First-principles data

* rhombohedral ZnIn2TiO6 (space group #146), oxygen-site chlorine (Cl_O) (3-fold site), 1 in 24: DFT-r2SCAN unit cell dimension a 5.390 Å, unit-cell edge length c 14.75 Å, average distance from the dopant site to its nearest neighbor 2.434 Å, atomic volume change ΔΩ/Ω0 6.818 %
* alpha-Ge3N4, germanium-site lithium (Li_Ge) (site 1 of 2), 1 in 12: DFT-r2SCAN unit cell dimension a 8.247 Å, unit-cell edge length c 5.967 Å, ⟨d⟩ from the doped site to its 4 NNs 1.932 Å, atomic volume change ΔΩ/Ω0 1.303 %
* Ti2NbMo3 (space group C2), Hf substituting for Mo (next to 6 Mo, 4 Nb and 4 Ti), 1 in 12: DFT-r2SCAN unit cell dimension a 4.419 Å, cell length b 13.86 Å, unit-cell edge length c 3.220 Å, ⟨d⟩ from the doped site to its 14 NNs 3.005 Å, atomic volume change ΔΩ/Ω0 1.568 %
* cubic NaCaCoH6 (space group #216): DFT-r2SCAN unit cell dimension a 6.943 Å